- the reaction PtCl2(CO)2* → PtCl2(CO)* + CO* on Si-terminated PtSi(011) (axes b < a < c) precovered with 3.8 CH3 per nm², 1.58 nm² cell: RPBE//rev-vdW-DF2 (remark: only an estimate, as no saddle converged; the clean surface's value is doubtful; further bonds break past the saddle) energy of the transition state less that on the clean surface, both relative to the gas 0.62 eV
- aqueous HF attack on the In-O bond joining In(OH)2(H2O) and OSn(OH)3 in a cluster model of an In/Ga/Zn/Sn oxide like IGZO or ITO, 3 additional explicit waters, etchant concentration 1 mol/L, via initial coordination of the entering group to the metal: ωB97M-V/C-PCM//B3LYP-D4 (remark: this method missed its lab check; the change with temperature is unreliable; the metal has fewer neighbors than in many solids, so may react far more easily than its film; the metal may hold too few waters; ωB97M-V's barriers on metals are below measured ones; forms with a further bridge, which can be much lower, were left out) log10 of the Eyring rate per bond in s⁻¹ (80 °C, 1 mol/L of etchant) 6.2
- gallium zinc oxide (amorphous, 1 Ga per 1 Zn), O atom (neighbours Ga at 1.81 Å (which has 4 O), Ga at 1.82 Å (4 O), Zn at 2.10 Å (4 O); 2.58 Å from the defect) at interstitial H (charge -1; as H on metal; nearest metals Zn at 1.7 Å, Zn at 1.7 Å, Ga at 3.1 Å, Ga at 3.2 Å and Ga at 3.4 Å): HSE06 on r2SCAN geometries (remark: such values missed their lab check; a learned potential made the glass; usually not the lowest form at this charge) quadrupole coupling C_Q of ¹⁷O 5.84 MHz, field-gradient asymmetry η 0.20
- HfSe2 monolayer on a polar single-layer CuBiP2Se6 substrate, √3×√3 supercell stacked on 1×1 with a 30° rotation, lattice mismatch taken up by the polar layer, whose dipole points towards the HfSe2 on its side with Cu: r2SCAN+rVV10 (remark: not checked against measurements) interlayer binding energy 17.31 meV/Å², interlayer spacing between the facing atomic planes 3.200 Å, electrostatic potential step (vacuum above minus below) 0.217 V, electron transfer from the polar layer to HfSe2 1.80 ×10¹² cm⁻²
- CH2OH adsorbed on Ir(211) precovered with 9.1 CO per nm², 1.09 nm² cell: optB88-vdW//rev-vdW-DF2 (remark: the same calculation in rev-vdW-DF2 missed its lab check on clean surfaces; the layer rearranges into a higher form than its reference, and a lower one may exist; an adsorbed state may be short-lived) change in adsorption energy from the clean surface (positive if weaker) 1.01 eV
- gaseous CoOBr, name: bromooxocobalt: G0W0@ωB97X-D3(BJ)//ωB97X-D3(BJ) (remark: not checked against measurements) binding energy of occupied level 1 (counted from the highest, with levels of like energy grouped) 10.8 eV, binding energy of occupied level 2 (counted from the highest, with levels of like energy grouped) 10.8 eV, binding energy of occupied level 3 (counted from the highest, with levels of like energy grouped) 11.8 eV, binding energy of occupied level 4 (counted from the highest, with levels of like energy grouped) 12.2 eV, binding energy of occupied level 5 (counted from the highest, with levels of like energy grouped) 12.2 eV, binding energy of occupied level 6 (counted from the highest, with levels of like energy grouped) 12.3 eV
- m-ZrO2, N_O-C_O complex, charge 0, spin 1/2, on the O site with 4 Zr at a mean 2.21 Å and the O site with 3 Zr at a mean 2.09 Å, about C1 symmetry, nucleus: Zr with 5 O at 2.05 to 2.20 Å, 1 N at 2.11 Å and 1 C at 2.17 Å, 2.11 Å from the atom with the most spin: r2SCAN on HSE06 geometries (remark: this charge is never the stable one; the sign means little, as η is near 1) quadrupole coupling eQVzz/h of ⁹¹Zr -26.6 MHz
- one Ta atom on free-standing single-layer trigonal-prismatic (1H) MoS2 with one top-face S vacancy, at 6% biaxial tensile strain, adatom site after deposition from below: r2SCAN+rVV10 (remark: this method missed its lab check) height above the sheet's mid-plane -1.24 Å
- otherwise H-terminated Si(001)-2×1, band of the bend of GeH bonded to three Si (2 modes per cell) at the reacting site after the step H2O(g) → OH* + H* (at the two atoms of one dimer (bare Si and bare Ge)), slab model with a cell area of 2.4 nm²: PBEsol (remark: not checked against measurements; the product may have lower forms; rough, from few k-points) infrared intensity (per cell, summed over both in-plane directions) 580 km/mol
- theta-Al2O3 in C2/m, Hf on Al's site next to a vacancy of Al, in its lowest form at each charge: DD-r2SCAN (remark: not checked against measurements) relaxation volume (charge -2, Fermi level at the valence band top) 4.4 Å³, relaxation volume (charge -2, Fermi level at the conduction band bottom) -10.1 Å³, slope of the formation energy with tensile biaxial strain in the (001) plane (charge -2, Fermi level at the valence band top) 148 meV/%, slope of the formation energy with tensile strain under uniaxial stress along [100] (charge -2, Fermi level at the valence band top) -135 meV/%
- monoclinic HfO2 in P21/c, Ba on Hf's site next to Ba on Hf's site, charge -1, spin 1/2, about C1 symmetry: DD-PBE0 on HSE06 geometries (remark: this charge is never the stable one) net spin on all the Ba atoms 0.02 electrons, net spin on all the Hf atoms -0.02 electrons, net spin on all the O atoms 1.00 electrons
- unfunctionalized AlN(10-10), ordered monolayer of the carboxylic acid C5H10O2 (R-COOH → RCOO* + H*, R = butyl, H* on a surface anion), surface density 2.59 molecules per nm², 2 in each cell: rev-vdW-DF2 (remark: this kind of calculation missed its lab check) monolayer thickness (from the uncoated surface's top atom to the molecules', not counting H) 4.8 Å